Calculations on the initial uptake of HfCl4 after the inhibitor ethanol (100 Pa; a layer with a one-molecule gap in each cell wherever it stays) on clean (110) surface of molybdenum in comparison with amorphous SiO2 bearing 4.1 OH per square nanometer (precursor at 10 Pa) with transition-state theory on r2SCAN+rVV10 (no better than guessing on published processes) (remark: this method missed its lab check on sticking probabilities; first steps on ideal surfaces, not a film's selectivity; one patch of a glass that a learned potential made; the slab has a lower form; this approach missed its lab check on selectivity; uptake on Mo(110) is rough) yield a log10 of the uptake rate ratio of Mo(110) to SiO2 at 150 °C of -7.2.